formula & symmetry & system & method & wavenumber of the lowest-lying optical phonon at the Brillouin zone centre (negative if imaginary) [cm⁻¹] \\
\hline
Pd2B & Pnnm & -2.4% biaxial strain in the (100) plane & PBEsol & 95.64 \\
Au$_2$MgBa & R$\bar{3}$m & - & PET-OMat-S (machine-learned potential) & 64.87 \\